ScSF (Pmmn, #59); vdW-DF; m<sub>e</sub>*: 1.65 mₑ
XeF<sub>2</sub> (I4/mmm, #139); DD-PBE0; calculated min. direct gap: 7.278 eV